DFT results

SrPt2In2 [P2_1/m] was studied in DFT (LDA), where its D(E) averaged from about 0.4 eV below to about 0.4 eV above E_F equals 0.481 states/eV per atom.
Within DFT-PBEsol, HfGeO4(100) [P4/nbm] (12.7 Å film) is found to have a surface formation energy of 1.12 J/m2.
Within DFT-r2SCAN, O substituting for N in Hf2ZrN [Cmmm] (1 in 9) is found to have a D(E) averaged from about 0.4 eV below to about 0.4 eV above E_F of 0.473 states/eV per atom.
InGaAsSb [Cm] was studied in DFT-r2SCAN, where its cell volume per atom equals 28.7 Å3/atom.
Within SevenNet-0+D3(BJ) (machine-learned potential), Si substituting for N in In4NAs3 [P-4m2] (1 in 4) is found to have a substitutional energy of -0.06 eV.
Within SevenNet-l3i5+D3(BJ) (machine-learned potential), Cd4OSe2S [Pc] is found to have a polycrystalline transverse sound velocity of 1.492 km s⁻¹ and a θ_D^el of 173.8 K.
AgCu3(110) [Imma] (7.9 Å film) was studied in r2SCAN+D3(BJ)-ATM+SOC (remark: doubtful: it includes the strain energy of another functional's geometry), where its surface formation energy equals 1.76 J/m2.
Within r2SCAN+rVV10, Ba2NiN2(001) [I4/mmm] (12.6 Å film) is found to have a calculated band gap of 0.61 eV.
GaAlSb2(110) [I-42d] (4.3 Å film) was studied in DFT-HSE06, where its surface formation energy equals 0.47 J/m2.
Within BEEF-vdW, a Ga-for-Co substitution (Ga_Co) in a sheet of CoPtSe4 (1 in 6) (remark: doubtful: it includes the strain energy of another functional's geometry) is found to have a substitutional energy of -0.28 eV.
As measured, Sb2Se3 (orthorhombic, Pnma) has a band gap of 1.2 eV (0 K, approximate). Sb2Se3 [C2/m] was studied in HSE06+D3(BJ), where its calculated band gap equals 0.33 eV.
A neutral native K interstitial (K_i) in RbKPb2I6 [R3] (30-atom cell, from the pure elements) was studied in DFT-r2SCAN, where its E_f equals -0.76 eV.
ScRhPtZn(110) [F-43m] (6.6 Å film) was studied in DFT-r2SCAN, where its surface formation energy equals 1.59 J/m2.
Within DFT-r2SCAN, a neutral Si vacancy defect (Vac_Si) in CaF2-type NiSi2 (24-atom cell) is found to have a D(E) averaged from about 0.4 eV below to about 0.4 eV above E_F of 0.233 states/eV per atom.
NiAlS2(110) [I-42d] (7.3 Å film) was studied in DFT-PBEsol, where its max. atomic spin moment m_s equals 0.889 μ_B.
Within r2SCAN+SOC, Pt substituting for Rh (4-fold site) in La2Rh3CuGa4 [P-4m2] (16.7% Pt) is found to have a D(E) averaged from about 0.4 eV below to about 0.4 eV above E_F of 0.662 states/eV per atom.
Within TM, a neutral Li-on-Hf antisite defect (Li_Hf) in Cs2Li2HfSe4 [C222] (36-atom cell, from the pure elements) (remark: doubtful: it includes the strain energy of another functional's geometry) is found to have an E_f of 5.22 eV.
Within DFT-PBEsol, a Co-for-Ru substitution (Co_Ru) in Ba2LaRuO6 [P-1] (1 in 4) (remark: not the ground state; doubtful: the moment doesn't fit the electron count, so bands are partly filled on this k-mesh) is found to have a calculated HOMO-LUMO energy gap ΔE_HL of 0.000 eV.
CoPt2(001) [I4_1/amd] (11.4 Å film) was studied in DFT-r2SCAN, where its magnetization M equals 0.94 μB per atom.
A sheet of TaSn3S8 [C2/m] (1 layer) was studied in optPBE-vdW, where its WF equals 5.77 eV.
Within HISS+SOC, BaCu2Se2(11-20) [P-3m1] (10.4 Å film) is found to have an ionisation energy of 4.22 eV.
Fe3CoB4 [Cm] was studied in PET-OMat-S (machine-learned potential), where its cell volume per atom equals 7.9 Å3/atom.
AgZn2GaO4(100) [I-42m] (7.2 Å film) was studied in DFT-r2SCAN, where its surface formation energy equals 1.32 J/m2.
Within optB86b-vdW, the (010) surface of IrGeP [Pmn21] (10.8 Å film) (remark: doubtful: it includes the strain energy of another functional's geometry) is found to have a surface formation energy of 2.30 J/m2.